We ran MACE-MPA-0 (machine-learned potential) on intermetallic VZrCrRu (space group P4mm, no. 99) (remark: without LO-TO splitting) and found that its maximum zone-center phonon frequency (no LO-TO splitting) is 215 1/cm.
We ran WC on Rb3ClBr2 (space group P-3m1, no. 164) and found that its average electron effective mass is 0.40 m₀.
We ran r2SCAN+rVV10 on stannite-type CuMn2InSe4 and found that its max. atomic spin moment m_s is 4.330 μB.
When Zr3GeO8 (space group I-42m) (+2% biaxial strain in the (110) plane, other dimensions held) is calculated with HSE06, the calculated direct band gap is 5.791 eV.